Q: What does DFT-HSE06 give for S on O's site next to a vacancy of Ga in beta-Ga2O3 (C2/m) (on the Ga site with 4 O neighbours at a mean 1.84 Å and the O site with 3 Ga neighbours at a mean 1.87 Å, net spin 1 μB at charge +2 and 0 μB at charge +1, in a metastable form at charge +1) (remark: it has rearranged away from the named sites; one charge is never the lowest (negative U); the same atoms are lower as another defect; the host also self-traps holes; such values missed their lab check)?
A: The emission width at 0 K (hole capture at charge +1) is 0.53 eV.

Task: estimate the rev-vdW-DF2//r²SCAN+rVV10 result for the reaction 1/2 Cl2(g) → Cl(surface) on diamond(100)(2×1) + 11.9 Cl/nm², adsorbed on the bare symmetric-dimer surface (1.01 nm² cell) (remark: r2SCAN+rVV10 missed its lab check on metals; r2SCAN+rVV10's magnetism here may be an artefact).
Answer: mean reaction energy (from zero up to this coverage) -1.28 eV and mean reaction energy (from 7.9 per nm² up to this coverage) 0.21 eV

Q: What does rev-vdW-DF2//r²SCAN+rVV10 give for the ligand transfer F* + B(NMe2)3 → NMe2* + BF(NMe2)2, which hands NMe2 to a top La atom (originally bonded to 9 F) on LaF3(0001) surface (1.33 nm² cell) (remark: not checked against measurements; other bonds change too)?
A: The reaction energy (from the separated reactants to the separated products) is 1.23 eV, the reaction energy (from the separated reactants to the adsorbed products, before desorption) is 0.87 eV and the desorption energy of the gaseous product is 0.36 eV.

Q: What does r²SCAN+rVV10 give for pyridine adsorbed on α-quartz SiO2(0001) with 9.7 F per nm² (coverage 0.70 per nm², intact)?
A: The net Bader charge on the adsorbate is 0.09 e and the vacuum level shift on adsorption is -1.28 eV.

Task: estimate the DFT-r2SCAN result for the recoil ejection of Cu from the surface of clean Cu(111) surface after addition of 6.1 F/nm² (kick along the outward normal to the Cu atom, which has 9 Cu-Cu and 1 Cu-F bonds to the surface and lies 1.44 Å below the highest atom, 0.66 nm² cell at 0 K) (remark: this method missed its lab check on differences between elements' cohesive energies).
Answer: frozen-atom removal energy (to take neutral Cu far away with every atom frozen) 4.51 eV

Task: estimate the HSE06 on r²SCAN+rVV10 geometries result for Y-doped polar orthorhombic HfO2 (Pca2₁) with Y on 6.25% of cation sites and charge-compensating vacancies on 1.56% of O sites (clamped to the polar phase's (001) plane at -1% biaxial strain, in its own lowest orientation, one quasi-random Hf30Y2O63 cell) (remark: not checked against measurements).
Answer: energy relative to the polar Pca21 film 0.0 meV per formula unit

Task: estimate the ωB97X-D3(BJ) result for an intermediate of the gas-phase silylation Ta((CH3)3CN)(N(CH3)2)3 + SiHCl3 → Ta((CH3)3CN)(N(CH3)2)2(SiCl3) + HN(CH3)2 (singlet, whose only reacting bonds are the old Ta-N and the new H-N).
Answer: entropy at 298 K and 1 bar relative to the separated reactants -194.7 J/(mol K), Ta-Cl distance (shorter additional bond between the two reactants) 2.68 Å, Ta-Cl Mayer bond order (shorter additional bond between the two reactants) 0.41, Ta-Cl distance (longer additional bond between the two reactants) 2.80 Å, Ta-Cl Mayer bond order (longer additional bond between the two reactants) 0.37 and total Hirshfeld charge on the first reactant's atoms 0.12 e

Task: estimate the HSE06 ΔSCF on r²SCAN geometries result for an O atom (neighbours Ga at 1.91 Å (which has 3 O), Ga at 1.99 Å (5 O), Zn at 2.02 Å (4 O), In at 2.29 Å (5 O); 2.67 Å from the defect) at an O vacancy holding one H (charge -1; as H on metal; the missing O was bonded to 2 In, 1 Ga and 1 Zn; nearest metals In at 2.1 Å, Zn at 2.1 Å, Ga at 2.3 Å, In at 2.9 Å and Ga at 3.4 Å) in amorphous mixed oxide of indium, gallium and zinc in the atomic proportions 2:3:1 (remark: not checked against measurements; a learned potential made the glass; it may ionize in a larger cell; metals trap two of the electrons, and in HSE06 such forms are almost never as stable as charge +1; without the cell's charged background, about 0.2 eV higher per unit of positive charge).
Answer: core-level O 1s binding-energy shift (relative to its element's mean in the defect-free film) -0.26 eV

Task: estimate the DFT-HSE06 result for an O atom (bonded to 4 Al at 1.81 to 2.13 Å; 2.3 Å from the defect's centre; 5.0 Å into the amorphous Al2O3 from the interface at the Si face (0001) of 4H-SiC) at an O vacancy (charge 0; 5.3 Å into the amorphous Al2O3 from the interface at the C face (000-1) of 4H-SiC) in a stack of Al2O3 on a 4H-SiC(0001) substrate (remark: one small model of the interface).
Answer: intrinsic-atomic-orbital (IAO) charge of O (ground state) -0.86 e

Task: estimate the DFT-HSE06 result for a vacancy–Li defect pair (V_N–Li_Ga) in α-GaN (charge 0, spin 1/2, about Cs symmetry, nucleus: Ga with 4 N at 1.93 to 1.98 Å, 6.21 Å from the atom with the most spin) (remark: this charge is never the stable one; rough, as it's sensitive to the k-mesh; the isotropic part lacks core polarization).
Answer: principal ⁶⁹Ga hyperfine value (smallest in size) 16.2 MHz, principal ⁶⁹Ga hyperfine value (middle in size) 16.4 MHz and principal ⁶⁹Ga hyperfine value (largest in size) 19.9 MHz

Task: estimate the optB88-vdW//rev-vdW-DF2 result for (CH3)2NNH2 on the TMM-covered Ru(0001) surface (2.9 TMM nm⁻²) (1.02 nm² cell, tmm: trimethylenemethane) (remark: the same calculation in rev-vdW-DF2 missed its lab check on clean surfaces).
Answer: adsorption energy (negative if bound) -0.58 eV and change in adsorption energy from the clean surface (positive if weaker) 1.23 eV

Task: estimate the r²SCAN+rVV10 result for the reaction Si-Si + HCl → Si-Cl + H-Si of one molecule with one Si-Si bond in silicon (amorphous, hydrogenated, 10 at.% H, cell formula H12Si108) (at one 2.41 Å bond picked as typical, with the attacked Si bonded to 4 Si, and the leaving Si to 4 Si at angles of 90°, 107° and 118° to the bond, at the transition state) (remark: a learned potential made the glass; other bonds change too; the highest of 2 saddles).
Answer: imaginary wavenumber with the rest of the glass held still 633 cm-1, distance from the attacked Si to the leaving Si 2.57 Å, distance from the attacked Si to the molecule's Cl 3.39 Å, distance from the molecule's Cl to the transferred H 1.67 Å and distance from the leaving Si to the transferred H 2.23 Å